First-principles data

LDA run on trigonal Al₃CuPd₂ (#164), (112̄0) facet, 6.4 Å thick layer finished: density of states within about 0.2 eV of the Fermi energy = 0.392 states/eV per atom
SOGGA run on tetragonal In₂Ni₉Sn (#123), palladium dopant on a nickel site (site 1 of 4), 1 out of 36 finished: density of states within about 0.4 eV of the Fermi energy = 1.130 states/eV per atom, spin polarization near EF = -20.63 %, total spin magnetic moment of the cell = 5.766 μ_B, highest spin moment of any atom = 0.231 μ_B
MS0 run on cubic CoRh₇ (#225) (remark: not the ground state) finished: density of states within about 0.4 eV of the Fermi energy = 1.060 states/eV per atom, spin polarization near EF = 7.96 %, highest spin moment of any atom = 2.256 μ_B
GGA-PBEsol run on tetragonal Br₅ClRb₂Sn (#107) (remark: doubtful) finished: direction-averaged optical dielectric constant = 3.513, polarization-averaged long-wavelength refractive index = 1.874
LDA run on Cs2BiF6 (Fm-3m), (111) surface, 10.7 Å film (remark: doubtful: it includes the strain energy of another functional's geometry) finished: γ_surf = 0.10 J/m²
r2SCAN+SOC run on tetragonal AgCa₃In₂ (#123), (110) facet, 7.8 Å thick layer (remark: doubtful) finished: density of states within about 0.2 eV of the Fermi energy = 0.564 states/eV per atom
GGA-PBEsol run on triclinic Ni₂PdSn₄ (#1) finished: density of states within about 0.4 eV of the Fermi energy = 0.424 states/eV per atom, alloy formation enthalpy from the C2/m parent compounds Ni₃Sn₄ and Pd₃Sn₄ = 12.80 meV per atom
SG4 run on Ca2CdHgGe2 (P-4m2) finished: density of states within about 0.4 eV of the Fermi energy = 0.303 states/eV per atom, alloy formation enthalpy from the P4/nmm parent compounds CaHgGe and CaCdGe = -5.210 meV per atom
r²SCAN run on cubic CoMnRhTi (#216), (110) facet, 4.2 Å thick layer (remark: doubtful) finished: density of states within about 0.2 eV of the Fermi energy = 0.694 states/eV per atom, spin polarization near EF = -30.56 %, highest spin moment of any atom = 3.840 μ_B
SevenNet-0 (machine-learned potential) run on tetragonal Ge₂IrNi₂Ti (#99) finished: mean atomic volume = 13.8 Å³ per atom
GGA-PBEsol run on Al5P4Sb (Cm), (010) surface, 5.9 Å film finished: γ_surf = 0.92 J/m²
r²SCAN run on trigonal SbTe (#164), lithium dopant on an antimony site (site 2 of 3), 1 out of 24 (remark: doubtful: it includes the strain energy of another functional's geometry) finished: substitutional energy = -1.40 eV
HSE run on orthorhombic Hf₂N₂O₃Ti (#38), neutral hafnium-on-titanium antisite defect, simulation box of 48 atoms finished: mean radial shift ⟨Δr⟩ of the defect's first neighbours (negative if inward) = 0.068 Å, maximum displacement of a host atom from its unrelaxed position = 0.105 Å
MACE-MPA-0 (machine-learned potential) run on BaSr2AlO4F (I4/mcm), Y substituting for Sr, 1 in 8 finished: substitutional energy = -0.29 eV
GGA-PBEsol run on Co3Cu4Al7 (P4/mmm), Zn substituting for Al (site 1 of 4), 7.14% Zn finished: unit-cell edge length a = 2.878 Å, c lattice constant = 20.53 Å, average of the 14 shortest interatomic distances from the doping site = 2.664 Å, per-atom volume change ΔV/V0 = -0.201 %
optPBE-vdW run on orthorhombic Al₂As₃B (#44), (010) facet, 22.8 Å thick layer finished: conduction band minimum below the vacuum level = 4.14 eV
HSE run on tetragonal Ag₂Au₂Sr (#139), (100) facet, 6.2 Å thick layer (remark: doubtful: it includes the strain energy of another functional's geometry) finished: γ_surf = 0.77 J/m²
LDA run on HfZrS2Te2 (P2/m), sheet, 2 layers finished: work function φ = 5.34 eV
mBEEF run on orthorhombic Bi₂LaSb₂ (#63), (100) facet, 9.0 Å thick layer finished: density of states within about 0.2 eV of the Fermi energy = 0.579 states/eV per atom
GGA-PBEsol run on Ti4Fe2PdPtSb4 (I-4) finished: enthalpy of formation = -0.69 eV per atom
HSE run on orthorhombic Ba₃CaSr₂ (#65), (100) facet, 6.6 Å thick layer (remark: doubtful: it includes the strain energy of another functional's geometry) finished: γ_surf = 0.30 J/m²
r2SCAN+rVV10 run on Mn2ZrWO8 (Cmmm) (remark: not the ground state) finished: mean atomic volume = 11.4 Å³ per atom
HSE run on heterogenite (CoHO₂) (#166) finished: calculated bandgap = 4.05 eV
PET-OMat-S (machine-learned potential) run on monoclinic Co₂FeRh₆Ti₃ (#12) (remark: not the ground state) finished: mean atomic volume = 13.5 Å³ per atom
HSE run on tetragonal Cd₂HgSSe₂ (#119), (100) facet, 4.3 Å thick layer finished: average nearest-neighbour interatomic distance = 2.525 Å, vertical distance between the film's topmost and bottommost nuclei = 3.624 Å, shortest interatomic contact = 2.455 Å
HSE run on SrFeCoSi2 (I-4m2), (100) surface, 5.9 Å film finished: density of states within about 0.2 eV of the Fermi energy = 0.140 states/eV per atom, spin polarization near EF = 90.96 %, highest spin moment of any atom = 2.657 μ_B
PET-OMat-S (machine-learned potential) run on triclinic CuMo₂O₈Y (#2) finished: G_VRH = 42.52 GPa, VRH Young's modulus = 109.3 GPa, highest zone-center phonon frequency of the computed cell = 815.8 cm⁻¹, Poisson's ratio νH in the Hill approximation = 0.286, polycrystalline longitudinal sound velocity = 5.342 km s⁻¹, polycrystalline transverse sound velocity = 2.925 km s⁻¹
MS1 run on tetragonal Al₅Ni (#140), tin dopant on an aluminum site (10-fold site), 1 out of 40 finished: density of states within about 0.4 eV of the Fermi energy = 0.270 states/eV per atom
LDA run on orthorhombic SSn (#36), isolated sheet, 3-layer slab finished: conduction band minimum below the vacuum level = 3.71 eV; vs experimental value: SSn (Pnma): electron affinity = 3.65 eV (single crystal, 300 K, XPS and IPES)
r²SCAN run on tetragonal As₂MgZr₂ (#127), tungsten dopant on a zirconium site, 1 out of 12 finished: substitutional energy = 3.55 eV
PET-OMat-S+D3(BJ) (machine-learned potential) run on orthorhombic GePdZr (#62) finished: G_VRH = 78.30 GPa, VRH Young's modulus = 201.6 GPa, Poisson's ratio νH in the Hill approximation = 0.287, polycrystalline longitudinal sound velocity = 5.426 km s⁻¹, polycrystalline transverse sound velocity = 2.964 km s⁻¹, Debye temperature derived from elastic moduli = 384.4 K
r²SCAN run on orthorhombic H₃LiO₆Si₂ (#43) finished: total (electronic + ionic) dielectric constant = 5.6